DFT results

With WC+SOC, we obtain for Mo substituting for Nb (site 3 of 7) in TiNb7Al4C4 in P3m1 (14.3% Mo) an electronic DOS in a window of about ±0.4 eV centered on the Fermi energy of 0.402 states/eV per atom.

With DFT-HSE06, we obtain for Va_Mo× in ScMoB2 in Amm2 (28-site supercell) an electronic DOS in a window of about ±0.4 eV centered on the Fermi energy of 0.349 states/eV per atom.

With DFT-HSE06, we obtain for W3Mo in C2/m an electronic DOS in a window of about ±0.4 eV centered on the Fermi energy of 0.360 states/eV per atom.

With DFT-r2SCAN, we obtain for a neutral Ta vacancy (next to 2 C and 1 N) in Ta4CN in C2/m (36-atom cell) an electronic DOS in a window of about ±0.4 eV centered on the Fermi energy of 0.334 states/eV per atom.

Calculations on a neutral W vacancy (site 1 of 2) in W2Ru3Co3 in P-6m2 (24-atom cell) with HISS yield an electronic DOS in a window of about ±0.4 eV centered on the Fermi energy of 0.433 states/eV per atom, a spin polarization near EF of -9.56 %, a total spin magnetic moment of the cell of 17.09 μ_B and a maximum atom-resolved spin moment of 2.017 μ_B.

Calculations on Sb substituting for Nb (3-fold site) in Nb2W2S7Te in P3m1 (25% Sb) with rev-vdW-DF2 yield an electronic DOS in a window of about ±0.4 eV centered on the Fermi energy of 0.376 states/eV per atom.

Calculations on Ag_Au in Au2In3 in P-3m1 (16.7% Ag substitution) with DFT-PBEsol yield an electronic DOS in a window of about ±0.4 eV centered on the Fermi energy of 0.344 states/eV per atom.

With DFT-PBEsol, we obtain for Hf5ZrC4N2 in C2/m an electronic DOS in a window of about ±0.4 eV centered on the Fermi energy of 0.172 states/eV per atom and a mixing energy relative to Zr3C2N and Hf3C2N in the P-3m1 structure of 3.823 meV/atom.

With r²SCAN+SOC, we obtain for Al_Zn (7-fold site) in La2Zn6Ge3 in P-62m (substituted fraction x = 1/18) an electronic DOS in a window of about ±0.4 eV centered on the Fermi energy of 0.204 states/eV per atom.

With DFT-PBEsol, we obtain for Pb_Al (next to 7 Al, 6 Fe and 1 La) in LaFe5Al7 in C2 (substituted fraction x = 1/14) an electronic DOS in a window of about ±0.4 eV centered on the Fermi energy of 0.690 states/eV per atom, a spin polarization near EF of -22.46 %, a total spin magnetic moment of the cell of 16.56 μ_B and a maximum atom-resolved spin moment of 2.144 μ_B.

With DFT-PBEsol, we obtain for Ru2CoNi2Al3 in R3m an electronic DOS in a window of about ±0.4 eV centered on the Fermi energy of 0.764 states/eV per atom, a spin polarization near EF of -36.84 % and a maximum atom-resolved spin moment of 1.682 μ_B.

Calculations on Va_P× in HfNi4P2 in P4_2/mnm (28-site supercell) with AM05 yield an electronic DOS in a window of about ±0.4 eV centered on the Fermi energy of 0.717 states/eV per atom.

Calculations on Cu_V× in VCu5Al2 in Pmmm (32-site supercell) with DFT-r2SCAN yield an electronic DOS in a window of about ±0.4 eV centered on the Fermi energy of 0.316 states/eV per atom, a spin polarization near EF of 2.54 % and a maximum atom-resolved spin moment of 2.090 μ_B.

Calculations on Sc_Cu× (site 3 of 3) in CaSc2Cu9 in C2/m (36-site supercell) with DFT-HSE06 (remark: doubtful: the k-mesh, or the interpolation on it, may be too coarse) yield an electronic DOS in a window of about ±0.4 eV centered on the Fermi energy of 0.469 states/eV per atom.

With SOGGA11, we obtain for N_Se (site 1 of 2) in Y4AsSe3 in I4/mmm (substituted fraction x = 1/12) an electronic DOS in a window of about ±0.4 eV centered on the Fermi energy of 0.386 states/eV per atom.

With WC, we obtain for HfZr3Ti4N4 in Pm an electronic DOS in a window of about ±0.4 eV centered on the Fermi energy of 0.542 states/eV per atom.